O vacancy with 2 added H atoms near the amorphous ZrO2/amorphous Al2O3 interface, 0.1 angstroms inside the Al2O3 (amorphous) from interface 1 | DFT-HSE06 (remark: one site in one model; this method missed its lab check) | isotropic hyperfine coupling constant A_iso of the 91Zr nucleus with the most spin density, charge state +1 -83.3 MHz
fluorinated (0001)-oriented alpha-phase Al2O3, fluorine areal density 10.2×10¹⁴ cm⁻², reaction Al* + 3 F* + 2 PEt3(g) → Al vacancy + AlF3(PEt3)2(g) at a top Al atom (originally bonded to 3 F and 3 O), rebuilt surface structure, A_cell = 1.37 nm² | ωB97M-V//r2SCAN+rVV10 (remark: not checked against measurements; the surface has many rebuilt forms, and lower ones may exist) | overall reaction energy, normalised to the number of atoms removed 2.38 eV